First-principles data

TaPt4S6Se4 (P3m1) by r2SCAN+rVV10 -> N(E) within ~0.4 eV of EF 0.190 states/eV per atom
CaTaN2 (I4_1/amd) by hybrid DFT (HSE06) -> average volume per atom 11.8 Å3/atom
RbLaS2 (R-3m) by DFT (LDA) -> harmonic average of the effective mass of holes over crystal directions 0.762 m_0
Sr2Cu3O5 (Cmmm), uniaxial strain ε = -0.8% along [100] by SevenNet-0 (machine-learned potential) -> average volume per atom 13.5 Å3/atom
Ga6N2P3As (P3m1) by DFT (PBEsol) -> average volume per atom 17.5 Å3/atom
Nb2Ni7 (C2/m) by MACE-MPA-0 (machine-learned potential) -> lowest zone-center optical phonon frequency (negative if imaginary) -40.95 cm-1
Zr2MnIr2RuAl2 (P-4m2) by DFT (PBEsol) -> net magnetization 0.11 μ_B/atom
Ta2VSnSe8 (P3m1), uniaxial strain ε = -3% along [11-20] by hybrid DFT (HSE06) -> maximum atom-resolved spin moment 1.745 μB
Be2GeSiAs4 (I-4) by DFT (PBEsol) -> heat of formation -0.18 eV per atom
TaS2 (R-3m) by MS2 -> N(E) within ~0.2 eV of EF 0.506 states/eV per atom, mean Fermi velocity ⟨vF⟩ 5.249 10⁵ m/s
AmOCl (P4/nmm), uniaxial strain ε = +0.75% along [110] by mBEEF (remark: doubtful) -> N(E) within ~0.2 eV of EF 1.484 states/eV per atom, electron spin polarization in an energy window around EF 100 %
CoIr2In3 (P-3m1) by rVV10 -> N(E) within ~0.2 eV of EF 0.473 states/eV per atom, electron spin polarization in an energy window around EF 27.01 %, maximum atom-resolved spin moment 1.046 μB, E_MAE (easy axis > 0) 0.017 meV/atom, magnetocrystalline anisotropy energy per unit volume (positive values favor an easy axis) 0.156 MJ/m³, local orbital moment on the most magnetic species 0.033 μB
NbAu (P4/mmm) by DFT (LDA) (remark: without LO-TO splitting) -> highest optical phonon frequency at Γ 204 cm-1
SrLaCu2Ge12 (I4/mmm), -1% biaxial strain in the (100) plane by GAM -> N(E) within ~0.4 eV of EF 0.425 states/eV per atom
C6H14Cl4CoP2 (P2_1/c) by HSE06+D3 -> theoretical VBM–CBM gap 4.70 eV
TaAl (Pm-3m) by DFT (PBEsol) -> N(E) within ~0.2 eV of EF 0.923 states/eV per atom